Computed values

According to HSE06, a neutral Si monovacancy (V_Si) (site 1 of 2) in TiSi3C4 in #38 (supercell size: 64 atoms) has a computed ε(lowest unoccupied) − ε(highest occupied) of 0.791 eV, a net spin magnetisation per cell of 0.000 μ_B and a largest local magnetic moment (spin contribution) of 0.317 μ_B.